Computed values

## LaRhIn5 (space group P4/mmm), r2SCAN structure
HSE06 + Boltzmann transport with a constant relaxation time results
remark: the same calculation in r2SCAN missed its lab check on Hall coefficients for a constant mean free path
ordinary Hall coefficient R0 at 295 K in a weak field parallel to a (negative for electron-like carriers): 2.54 ×10⁻¹⁰ m³/C
ordinary weak-field Hall coefficient at 295 K with the field along the c axis (negative for electron-like carriers): -3.08 ×10⁻¹⁰ m³/C
direction-averaged initial slope dρ_H/dB of the ordinary Hall resistivity at 295 K (negative if electron-like): 0.665 ×10⁻¹⁰ m³/C

## YRhSi (space group Pnma), r2SCAN structure, axes b < a < c
HSE06 + Boltzmann transport with a constant mean free path results
remark: the same calculation in r2SCAN missed its lab check
ordinary Hall coefficient R0 at 295 K in a weak field parallel to a (negative for electron-like carriers): 2.44 ×10⁻¹⁰ m³/C
ordinary Hall coefficient for B ∥ b and ωcτ ≪ 1 at 295 K (RH < 0 for electrons): 2.33 ×10⁻¹⁰ m³/C
ordinary weak-field Hall coefficient at 295 K with the field along the c axis (negative for electron-like carriers): -5.03 ×10⁻¹⁰ m³/C
direction-averaged initial slope dρ_H/dB of the ordinary Hall resistivity at 295 K (negative if electron-like): -0.086 ×10⁻¹⁰ m³/C

## rubidium-intercalated graphite (RbC8), r2SCAN-relaxed structure, a < b < c
HSE06 + Boltzmann transport with a constant mean free path results
remark: the same calculation in r2SCAN missed its lab check; so anisotropic that a polycrystal's value can lie far from the mean
ordinary Hall coefficient R0 at 295 K in a weak field parallel to a (negative for electron-like carriers): -13.6 ×10⁻¹⁰ m³/C
ordinary Hall coefficient for B ∥ b and ωcτ ≪ 1 at 295 K (RH < 0 for electrons): 2.01 ×10⁻¹⁰ m³/C
ordinary weak-field Hall coefficient at 295 K with the field along the c axis (negative for electron-like carriers): 1.05 ×10⁻¹⁰ m³/C
direction-averaged initial slope dρ_H/dB of the ordinary Hall resistivity at 295 K (negative if electron-like): -3.52 ×10⁻¹⁰ m³/C

## fluorite-type PtGa2 (space group Fm-3m)
RPBE + Boltzmann transport with electron-phonon scattering results
remark: the same calculation in r2SCAN missed its lab check on Hall coefficients for a constant mean free path
low-field ordinary Hall constant at 295 K (positive if hole-like): 1.61 ×10⁻¹⁰ m³/C
295 K carrier Hall mobility (phonon scattering only): 12 cm2/V·s

## CaBe2Ge2 (calcium beryllium germanide) (space group P4/nmm), structure optimized with r2SCAN
PBEsol + Boltzmann transport with a constant mean free path results
remark: the same calculation in r2SCAN missed its lab check; so anisotropic that a polycrystal's value can lie far from the mean
ordinary Hall coefficient R0 at 295 K in a weak field parallel to a (negative for electron-like carriers): 5.67 ×10⁻¹⁰ m³/C
ordinary weak-field Hall coefficient at 295 K with the field along the c axis (negative for electron-like carriers): 1.97 ×10⁻¹⁰ m³/C
direction-averaged initial slope dρ_H/dB of the ordinary Hall resistivity at 295 K (negative if electron-like): 4.44 ×10⁻¹⁰ m³/C

## YNiAl (space group P-62m), r2SCAN structure
r2SCAN with spin–orbit coupling + Boltzmann transport with a constant mean free path results
remark: the same calculation in r2SCAN missed its lab check; a component's sign depends on the scattering that is assumed; so anisotropic that a polycrystal's value can lie far from the mean
ordinary Hall coefficient R0 at 295 K in a weak field parallel to a (negative for electron-like carriers): 0.781 ×10⁻¹⁰ m³/C
ordinary weak-field Hall coefficient at 295 K with the field along the c axis (negative for electron-like carriers): -0.157 ×10⁻¹⁰ m³/C
direction-averaged initial slope dρ_H/dB of the ordinary Hall resistivity at 295 K (negative if electron-like): 0.468 ×10⁻¹⁰ m³/C

## Y-Pd-Pb compound YPdPb (space group P-62m), structure optimized with r2SCAN
PBEsol + Boltzmann transport with a constant mean free path results
remark: the same calculation in r2SCAN missed its lab check; so anisotropic that a polycrystal's value can lie far from the mean
ordinary Hall coefficient R0 at 295 K in a weak field parallel to a (negative for electron-like carriers): -0.255 ×10⁻¹⁰ m³/C
ordinary weak-field Hall coefficient at 295 K with the field along the c axis (negative for electron-like carriers): 25.2 ×10⁻¹⁰ m³/C
direction-averaged initial slope dρ_H/dB of the ordinary Hall resistivity at 295 K (negative if electron-like): 8.23 ×10⁻¹⁰ m³/C

## CaGa2Al2 (space group I4/mmm), r2SCAN structure
r2SCAN + Boltzmann transport with a constant relaxation time results
remark: this method missed its lab check on Hall coefficients for a constant mean free path; the mean Hall coefficient's sign depends on the scattering that is assumed; so anisotropic that a polycrystal's value can lie far from the mean
ordinary Hall coefficient R0 at 295 K in a weak field parallel to a (negative for electron-like carriers): 2.75 ×10⁻¹⁰ m³/C
ordinary weak-field Hall coefficient at 295 K with the field along the c axis (negative for electron-like carriers): -1.85 ×10⁻¹⁰ m³/C
direction-averaged initial slope dρ_H/dB of the ordinary Hall resistivity at 295 K (negative if electron-like): 1.22 ×10⁻¹⁰ m³/C

## Sr-Au compound Sr7Au3 (space group P63mc), structure optimized with r2SCAN
LAK + Boltzmann transport with a constant mean free path results
remark: the same calculation in r2SCAN missed its lab check
ordinary Hall coefficient R0 at 295 K in a weak field parallel to a (negative for electron-like carriers): -1.84 ×10⁻¹⁰ m³/C
ordinary weak-field Hall coefficient at 295 K with the field along the c axis (negative for electron-like carriers): 10.5 ×10⁻¹⁰ m³/C
direction-averaged initial slope dρ_H/dB of the ordinary Hall resistivity at 295 K (negative if electron-like): 2.29 ×10⁻¹⁰ m³/C

## TlS (thallium sulfide) (space group R-3m), structure optimized with r2SCAN
r2SCAN + Boltzmann transport with a constant mean free path results
remark: this method missed its lab check; without dispersion, so weakly bound layers or chains may lie too far apart; its Fermi surface is small, so slight doping could change this greatly; it has a gap, or nearly one, in some functional, so may be no metal; so anisotropic that a polycrystal's value can lie far from the mean
ordinary Hall coefficient R0 at 295 K in a weak field parallel to a (negative for electron-like carriers): -119 ×10⁻¹⁰ m³/C
ordinary weak-field Hall coefficient at 295 K with the field along the c axis (negative for electron-like carriers): -418 ×10⁻¹⁰ m³/C
direction-averaged initial slope dρ_H/dB of the ordinary Hall resistivity at 295 K (negative if electron-like): -219 ×10⁻¹⁰ m³/C

## cubic Laves phase YIr2, structure optimized with r2SCAN
r2SCAN + Boltzmann transport with a constant relaxation time results
remark: this method missed its lab check on Hall coefficients for a constant mean free path; the mean Hall coefficient's sign depends on the scattering that is assumed
low-field ordinary Hall constant at 295 K (positive if hole-like): -1.05 ×10⁻¹⁰ m³/C

## BaPtGe3 (barium platinum germanide) (space group I4mm), structure optimized with r2SCAN
r2SCAN + Boltzmann transport with a constant relaxation time results
remark: this method missed its lab check on Hall coefficients for a constant mean free path; a component's sign depends on the scattering that is assumed
ordinary Hall coefficient R0 at 295 K in a weak field parallel to a (negative for electron-like carriers): 2.76 ×10⁻¹⁰ m³/C
ordinary weak-field Hall coefficient at 295 K with the field along the c axis (negative for electron-like carriers): 5.42 ×10⁻¹⁰ m³/C
direction-averaged initial slope dρ_H/dB of the ordinary Hall resistivity at 295 K (negative if electron-like): 3.65 ×10⁻¹⁰ m³/C

## Ca-Tl compound Ca3Tl5 (space group Cmcm), geometry optimized at the r²SCAN level, axis convention b < a < c
LAK + Boltzmann transport with a constant mean free path results
remark: the same calculation in r2SCAN missed its lab check; a component's sign depends on the scattering that is assumed
ordinary Hall coefficient R0 at 295 K in a weak field parallel to a (negative for electron-like carriers): -6.54 ×10⁻¹⁰ m³/C
ordinary Hall coefficient for B ∥ b and ωcτ ≪ 1 at 295 K (RH < 0 for electrons): 2.64 ×10⁻¹⁰ m³/C
ordinary weak-field Hall coefficient at 295 K with the field along the c axis (negative for electron-like carriers): 0.708 ×10⁻¹⁰ m³/C
direction-averaged initial slope dρ_H/dB of the ordinary Hall resistivity at 295 K (negative if electron-like): -1.06 ×10⁻¹⁰ m³/C

## Al-Ir compound Al3Ir (space group P63/mmc), structure optimized with r2SCAN
HSE06 + Boltzmann transport with a constant mean free path results
remark: the same calculation in r2SCAN missed its lab check; a component's sign depends on the scattering that is assumed
ordinary Hall coefficient R0 at 295 K in a weak field parallel to a (negative for electron-like carriers): -2.64 ×10⁻¹⁰ m³/C
ordinary weak-field Hall coefficient at 295 K with the field along the c axis (negative for electron-like carriers): 10.1 ×10⁻¹⁰ m³/C
direction-averaged initial slope dρ_H/dB of the ordinary Hall resistivity at 295 K (negative if electron-like): 1.61 ×10⁻¹⁰ m³/C

## Cr3Si-type Nb3Os, structure optimized with r2SCAN
LAK + Boltzmann transport with a constant mean free path results
remark: the same calculation in r2SCAN missed its lab check
low-field ordinary Hall constant at 295 K (positive if hole-like): 0.353 ×10⁻¹⁰ m³/C

## CaMgPb (space group Pnma), r2SCAN structure, axes b < a < c
HSE06 + Boltzmann transport with a constant mean free path results
remark: the same calculation in r2SCAN missed its lab check; its Fermi surface is small, so slight doping could change this greatly
ordinary Hall coefficient R0 at 295 K in a weak field parallel to a (negative for electron-like carriers): -1280 ×10⁻¹⁰ m³/C
ordinary Hall coefficient for B ∥ b and ωcτ ≪ 1 at 295 K (RH < 0 for electrons): 772 ×10⁻¹⁰ m³/C
ordinary weak-field Hall coefficient at 295 K with the field along the c axis (negative for electron-like carriers): 519 ×10⁻¹⁰ m³/C
direction-averaged initial slope dρ_H/dB of the ordinary Hall resistivity at 295 K (negative if electron-like): 3.26 ×10⁻¹⁰ m³/C

## Pt-Al compound Pt2Al (space group Pmma), relaxed using the r2SCAN functional, b the shortest axis and a the longest
r2SCAN + Boltzmann transport with a constant mean free path results
remark: this method missed its lab check; the mean Hall coefficient's sign depends on the scattering that is assumed; the bands' parts of the mean Hall coefficient nearly cancel, so unequal scattering could change even its sign
ordinary Hall coefficient R0 at 295 K in a weak field parallel to a (negative for electron-like carriers): 0.722 ×10⁻¹⁰ m³/C
ordinary Hall coefficient for B ∥ b and ωcτ ≪ 1 at 295 K (RH < 0 for electrons): 1.78 ×10⁻¹⁰ m³/C
ordinary weak-field Hall coefficient at 295 K with the field along the c axis (negative for electron-like carriers): 15.0 ×10⁻¹⁰ m³/C
direction-averaged initial slope dρ_H/dB of the ordinary Hall resistivity at 295 K (negative if electron-like): 5.83 ×10⁻¹⁰ m³/C

## CaCu2P2 (calcium copper phosphide) (space group I4/mmm), structure optimized with r2SCAN
r2SCAN + Boltzmann transport with a constant relaxation time results
remark: this method missed its lab check on Hall coefficients for a constant mean free path; the mean Hall coefficient's sign depends on the scattering that is assumed
ordinary Hall coefficient R0 at 295 K in a weak field parallel to a (negative for electron-like carriers): 11.3 ×10⁻¹⁰ m³/C
ordinary weak-field Hall coefficient at 295 K with the field along the c axis (negative for electron-like carriers): -4.79 ×10⁻¹⁰ m³/C
direction-averaged initial slope dρ_H/dB of the ordinary Hall resistivity at 295 K (negative if electron-like): 5.97 ×10⁻¹⁰ m³/C

## IrBi2 (space group P21/c), r2SCAN structure, axes b < a < c
PBEsol + Boltzmann transport with a constant mean free path results
remark: the same calculation in r2SCAN missed its lab check; without dispersion, so weakly bound layers or chains may lie too far apart; so anisotropic that a polycrystal's value can lie far from the mean
direction-averaged initial slope dρ_H/dB of the ordinary Hall resistivity at 295 K (negative if electron-like): -3.87 ×10⁻¹⁰ m³/C

## Sc3NiSi3 (space group C2/m), r2SCAN structure, axes b < a < c
PBEsol + Boltzmann transport with a constant mean free path results
remark: the same calculation in r2SCAN missed its lab check
direction-averaged initial slope dρ_H/dB of the ordinary Hall resistivity at 295 K (negative if electron-like): 3.67 ×10⁻¹⁰ m³/C

## YRh2Ge2 (space group I4/mmm), r2SCAN structure
PBEsol + Boltzmann transport with a constant relaxation time results
remark: the same calculation in r2SCAN missed its lab check on Hall coefficients for a constant mean free path; a component's sign depends on the scattering that is assumed
ordinary Hall coefficient R0 at 295 K in a weak field parallel to a (negative for electron-like carriers): 7.31 ×10⁻¹⁰ m³/C
ordinary weak-field Hall coefficient at 295 K with the field along the c axis (negative for electron-like carriers): 7.03 ×10⁻¹⁰ m³/C
direction-averaged initial slope dρ_H/dB of the ordinary Hall resistivity at 295 K (negative if electron-like): 7.21 ×10⁻¹⁰ m³/C

## 9R Li (space group R-3m), r2SCAN structure
LAK + Boltzmann transport with a constant relaxation time results
remark: the same calculation in r2SCAN missed its lab check on Hall coefficients for a constant mean free path
ordinary Hall coefficient R0 at 295 K in a weak field parallel to a (negative for electron-like carriers): -1.33 ×10⁻¹⁰ m³/C
ordinary weak-field Hall coefficient at 295 K with the field along the c axis (negative for electron-like carriers): -1.16 ×10⁻¹⁰ m³/C
direction-averaged initial slope dρ_H/dB of the ordinary Hall resistivity at 295 K (negative if electron-like): -1.27 ×10⁻¹⁰ m³/C

## YMo6Se8 (space group R-3), r2SCAN structure
HSE06 + Boltzmann transport with a constant mean free path results
remark: the same calculation in r2SCAN missed its lab check; the mean Hall coefficient's sign depends on the scattering that is assumed; so anisotropic that a polycrystal's value can lie far from the mean
ordinary Hall coefficient R0 at 295 K in a weak field parallel to a (negative for electron-like carriers): 9.86 ×10⁻¹⁰ m³/C
ordinary weak-field Hall coefficient at 295 K with the field along the c axis (negative for electron-like carriers): -31.6 ×10⁻¹⁰ m³/C
direction-averaged initial slope dρ_H/dB of the ordinary Hall resistivity at 295 K (negative if electron-like): -3.94 ×10⁻¹⁰ m³/C

## Mo3Se4 (space group R-3), r2SCAN structure
PBEsol + Boltzmann transport with a constant mean free path results
remark: the same calculation in r2SCAN missed its lab check
ordinary Hall coefficient R0 at 295 K in a weak field parallel to a (negative for electron-like carriers): 6.47 ×10⁻¹⁰ m³/C
ordinary weak-field Hall coefficient at 295 K with the field along the c axis (negative for electron-like carriers): 10.0 ×10⁻¹⁰ m³/C
direction-averaged initial slope dρ_H/dB of the ordinary Hall resistivity at 295 K (negative if electron-like): 7.66 ×10⁻¹⁰ m³/C

## BaCd2 (space group Imma), r2SCAN structure, axes a < b < c
r2SCAN with spin–orbit coupling + Boltzmann transport with a constant relaxation time results
remark: the same calculation in r2SCAN missed its lab check on Hall coefficients for a constant mean free path; the mean Hall coefficient's sign depends on the scattering that is assumed
ordinary Hall coefficient R0 at 295 K in a weak field parallel to a (negative for electron-like carriers): 0.607 ×10⁻¹⁰ m³/C
ordinary Hall coefficient for B ∥ b and ωcτ ≪ 1 at 295 K (RH < 0 for electrons): 15.8 ×10⁻¹⁰ m³/C
ordinary weak-field Hall coefficient at 295 K with the field along the c axis (negative for electron-like carriers): 4.61 ×10⁻¹⁰ m³/C
direction-averaged initial slope dρ_H/dB of the ordinary Hall resistivity at 295 K (negative if electron-like): 7.00 ×10⁻¹⁰ m³/C

## Zr2NiAs2 (space group P63/mmc), r2SCAN structure
r2SCAN with spin–orbit coupling + Boltzmann transport with a constant relaxation time results
remark: the same calculation in r2SCAN missed its lab check on Hall coefficients for a constant mean free path
ordinary Hall coefficient R0 at 295 K in a weak field parallel to a (negative for electron-like carriers): -41.0 ×10⁻¹⁰ m³/C
ordinary weak-field Hall coefficient at 295 K with the field along the c axis (negative for electron-like carriers): -33.4 ×10⁻¹⁰ m³/C
direction-averaged initial slope dρ_H/dB of the ordinary Hall resistivity at 295 K (negative if electron-like): -38.4 ×10⁻¹⁰ m³/C

## Sr3Al2Si2 (strontium aluminum silicide) (space group Immm), r2SCAN-relaxed structure, a < b < c
PBEsol + Boltzmann transport with a constant mean free path results
remark: the same calculation in r2SCAN missed its lab check; a component's sign depends on the scattering that is assumed; so anisotropic that a polycrystal's value can lie far from the mean
ordinary Hall coefficient R0 at 295 K in a weak field parallel to a (negative for electron-like carriers): -4.31 ×10⁻¹⁰ m³/C
ordinary Hall coefficient for B ∥ b and ωcτ ≪ 1 at 295 K (RH < 0 for electrons): -11.0 ×10⁻¹⁰ m³/C
ordinary weak-field Hall coefficient at 295 K with the field along the c axis (negative for electron-like carriers): 3.95 ×10⁻¹⁰ m³/C
direction-averaged initial slope dρ_H/dB of the ordinary Hall resistivity at 295 K (negative if electron-like): -3.79 ×10⁻¹⁰ m³/C

## LaIrP (space group I41md), r2SCAN structure
r2SCAN with spin–orbit coupling + Boltzmann transport with a constant mean free path results
remark: the same calculation in r2SCAN missed its lab check; a component's sign depends on the scattering that is assumed
ordinary Hall coefficient R0 at 295 K in a weak field parallel to a (negative for electron-like carriers): 3.05 ×10⁻¹⁰ m³/C
ordinary weak-field Hall coefficient at 295 K with the field along the c axis (negative for electron-like carriers): 0.484 ×10⁻¹⁰ m³/C
direction-averaged initial slope dρ_H/dB of the ordinary Hall resistivity at 295 K (negative if electron-like): 2.19 ×10⁻¹⁰ m³/C

## C15 Au2Bi, structure optimized with r2SCAN
HSE06 + Boltzmann transport with a constant mean free path results
remark: the same calculation in r2SCAN missed its lab check
low-field ordinary Hall constant at 295 K (positive if hole-like): -0.154 ×10⁻¹⁰ m³/C

## Lu-Ir-Sn compound LuIrSn (space group P-62m), structure optimized with r2SCAN
LAK + Boltzmann transport with a constant mean free path results
remark: the same calculation in r2SCAN missed its lab check; a component's sign depends on the scattering that is assumed; so anisotropic that a polycrystal's value can lie far from the mean
ordinary Hall coefficient R0 at 295 K in a weak field parallel to a (negative for electron-like carriers): -1.07 ×10⁻¹⁰ m³/C
ordinary weak-field Hall coefficient at 295 K with the field along the c axis (negative for electron-like carriers): 14.5 ×10⁻¹⁰ m³/C
direction-averaged initial slope dρ_H/dB of the ordinary Hall resistivity at 295 K (negative if electron-like): 4.12 ×10⁻¹⁰ m³/C

## Ca2SnGe2 (calcium tin germanide) (space group P4/mbm), structure optimized with r2SCAN
r2SCAN + Boltzmann transport with a constant relaxation time results
remark: this method missed its lab check on Hall coefficients for a constant mean free path
ordinary Hall coefficient R0 at 295 K in a weak field parallel to a (negative for electron-like carriers): -0.681 ×10⁻¹⁰ m³/C
ordinary weak-field Hall coefficient at 295 K with the field along the c axis (negative for electron-like carriers): 5.37 ×10⁻¹⁰ m³/C
direction-averaged initial slope dρ_H/dB of the ordinary Hall resistivity at 295 K (negative if electron-like): 1.34 ×10⁻¹⁰ m³/C

## TiCuGe (titanium copper germanide) (space group Pnma), geometry optimized at the r²SCAN level, axis convention b < a < c
r2SCAN with spin–orbit coupling + Boltzmann transport with a constant mean free path results
remark: the same calculation in r2SCAN missed its lab check
ordinary Hall coefficient R0 at 295 K in a weak field parallel to a (negative for electron-like carriers): 0.781 ×10⁻¹⁰ m³/C
ordinary Hall coefficient for B ∥ b and ωcτ ≪ 1 at 295 K (RH < 0 for electrons): 4.53 ×10⁻¹⁰ m³/C
ordinary weak-field Hall coefficient at 295 K with the field along the c axis (negative for electron-like carriers): 1.39 ×10⁻¹⁰ m³/C
direction-averaged initial slope dρ_H/dB of the ordinary Hall resistivity at 295 K (negative if electron-like): 2.23 ×10⁻¹⁰ m³/C